compound, system, method, remark, result
alpha-quartz SiO₂, "complex formed by C incorporated on the Si sublattice and an O monovacancy (C_Si–V_O), net spin 0 μB at charge -2 and 1 μB at charge -3, in a metastable form at charge -2", DFT-HSE06, it has rearranged away from the named sites; an unsure charge correction, "mass-weighted displacement ΔQ between charge states -2 and -3 13.50 amu^½ Å; max. atomic displacement, -2/-3 1.67 Å"
"SnGeSSe in SnS-type monolayer form, Ge and S up, Sn and Se down", relaxed from a polar start, r²SCAN+rVV10, not checked against measurements, valence-band maximum (VBM) at Γ vs. vacuum above the slab -5.317 eV; E_CBM(Y) − E_vac (top side) -3.953 eV
amorphous form of Ga₂O₃, "O atom (bonded to 3 Ga; 2.72 Å from the defect) at an O vacancy (charge 0; the missing O was bonded to 3 Ga; nearest metals Ga at 1.4 Å, Ga at 1.6 Å, Ga at 2.3 Å, Ga at 3.1 Å and Ga at 3.6 Å)", DFT-r2SCAN, not checked against measurements; a learned potential made the glass; with the core hole its sign may differ, initial-state O 1s core-level binding energy shift relative to the O average in the defect-free film 0.35 eV; initial-state ΔBE(O 1s) vs. the same atom without the defect -0.12 eV
bare monoclinic-phase ZrO₂ (1̄11) substrate, "surface Zr atom (bonded to 6 O, and to N of the adsorbate; 0.8 Å below the adsorbate-free surface's top heavy atom; one of 2 alike) beside intact adsorbed Zr(NMe2)4, coverage 0.75 per nm²", PBEsol ΔSCF on r²SCAN+rVV10 geometries, "its lab check passed, but had no case like this; at best metastable, as a reacted form is lower; less sure for a transition metal in a compound", ΔE_B(Zr 3d5/2) relative to the substrate line -0.28 eV
a single Zr adatom at a close-packed step of Ag(100), -, DFT-PBEsol, "the same calculation in r2SCAN+rVV10 missed its lab check on metal adatoms; the adatom is metastable, as it's lower once it enters or rearranges the surface; functionals disagree on its spin", "adatom binding energy at the foot of the step, relative to the free atom (negative if bound) -4.842 eV"
C on Si's site near the interface of pseudomorphic Si0.75Ge0.25 on Si(001), "2.1 Å into the Si0.75Ge0.25 from interface 1, at a site bonded to 4 Si, Fermi level at the VBM of Si0.75Ge0.25, against graphite and Si", DFT-HSE06, one site in one model; not checked against measurements, "ΔE_f, charge state 0 1.56 eV"
CdTe (F-43m) with As on 3.12% of the Te sites (4.5×10²⁰ cm⁻³), "periodic array of neutral dopants, at the undoped r2SCAN+rVV10 lattice, no spin-orbit coupling", HSE06 on r²SCAN geometries, not checked against measurements, "energy of the VBM above the Fermi level for the undoped host at the same hole concentration, assuming rigid bands 0.131 eV; DOS(E_F) of the pristine host under equivalent rigid-band hole doping 5.2e+21 per eV per cm³"
a-Ga-Zn-O (cation ratio Ga:Zn = 1:2), "O atom (bonded to 1 Ga and 2 Zn; 3.60 Å from the defect) at interstitial H (charge +1; as a hydroxyl; nearest metals Zn at 2.4 Å, Zn at 2.5 Å, Ga at 2.6 Å, Zn at 2.7 Å and Ga at 3.4 Å)", DFT-r2SCAN, such values missed their lab check; a learned potential made the glass; includes a lasting rearrangement of the glass, ¹⁷O quadrupolar coupling constant C_Q 3.87 MHz; asymmetry η_Q of the quadrupole coupling tensor 0.35
wurtzite AlN, "complex formed by Ga incorporated on the Al sublattice and an Al monovacancy (Ga_Al–V_Al), net spin 2 μB at charge -1 and 1 μB at charge -2", HISS, "such barriers missed their lab check, and real ones can be far lower", "electron capture barrier from Marcus theory (initial charge state -1) 2.31 eV; nonradiative hole capture barrier in the Marcus approximation, charge state -2 before capture 1.11 eV"
rearranged form of amorphous Si3N4 with F and NH, "one impact of a neutral 25 eV Br atom, incident along the normal, aimed at a point 0.1 Å from the highest Si atom, on a line that passes 0.69 Å from F 0.6 Å above the top and 0.10 Å from Si 0.8 Å below the top, slab at 0 K, at the moment of the greatest force on the projectile", r²SCAN+rVV10 on r²SCAN geometries, "not checked against measurements; one trajectory, not a mean; a learned potential made the glass", potential energy V (zero for the slab at rest with the projectile far away) 4.82 eV
C on Ga's site with added H near the interface of Al2O3 on GaN(0001), "1.3 Å into the GaN from interface 1, the Ga face, (0001), of GaN against Al2O3", DFT-HSE06, one site in one model; the passivant doesn't stay bonded at the defect; its depth differs with its charge; this method missed its lab check, energy of the +2/0 transition level relative to the valence-band edge of GaN 1.78 eV
Si–Ge bond cleavage in SiF₃-Ge(GeH₃)₃ (a cluster model of SiGe) by HF in aqueous solution, "3 further explicit waters, etchant at 1 mol/L, associative path", LC-ωPBE-D3(BJ)/SMD//B3LYP-D4, "this method missed its lab check; B3LYP-D4 and ωB97M-V disagree, so the saddle may be misplaced; a lower path may exist; ωB97M-V's barriers for Ge and SiGe are far above those from measured etch rates", activation free energy at 25 °C (largest rise from the reactants or any earlier minimum) 96.7 kJ mol⁻¹; common logarithm of the transition-state theory (TST) rate per bond per second in 1 molar etchant at 25 °C -4.2
otherwise clean InSb(110) surface, "reaction H* + H* → H2(g) (recombinative desorption) at two top atoms that face each other across a trough (In-H and Sb-H), 1.80 nm² cell", transition-state theory on RPBE//r²SCAN+rVV10, r2SCAN+rVV10 missed its lab check on barriers, log10 of the rate constant in s⁻¹ at 300 °C 9.0; log10 of the rate constant in s⁻¹ at 400 °C 9.5; log10 of the rate constant in s⁻¹ at 500 °C 10.0
N diffusion along the coincidence interface of Cu(111) with bcc Ta(110), "matched at 14:10 surface cells, rotated by 10.2°, Ta strained by 3.1% and -2.7%", DFT-PBEsol, the same calculation in r2SCAN missed its lab check; an idealized interface; the defect probably lies lower away from the interface, interstitial N migration energy along [1̄01] 1.47 eV; interstitial N migration energy along [12̄1] 1.47 eV
CH₃CH(CH₂)O(a) → CH₃CHCH₂(a) + O(a) on Ti₅Si₃(0001)-Si/Ti, -, harmonic transition-state theory on r²SCAN+rVV10//rev-vdW-DF2, "the same calculation in rev-vdW-DF2 missed its lab check on barriers; run without spin, with rev-vdW-DF2's change with spin added; the program warned about an electronic state; an adsorbed atom has sunk below the surface; no saddle, as the path falls straight to the products", log10 of the backward rate constant in site⁻¹ s⁻¹ at 300 °C and unit coverages -10.6
•Si≡C3 center with Cl added close to the SiO₂/4H-SiC{0001} interface of model 3, "0.7 Å into the 4H-SiC from interface 1, the Si face, (0001), of 4H-SiC against SiO2", HISS, "one site in one model; the site was built around H, so may be tight; a lower structure may be missing; its depth differs with its charge; not checked against measurements", "energy of the passivation reaction with atoms taken from or returned to Cl₂ molecules, for a Fermi level in the middle of the 4H-SiC band gap (negative when exothermic) -3.23 eV; energy of passivation by HCl with release of 1/2 H₂ (exothermic if negative), Fermi level at mid-gap of 4H-SiC -2.21 eV"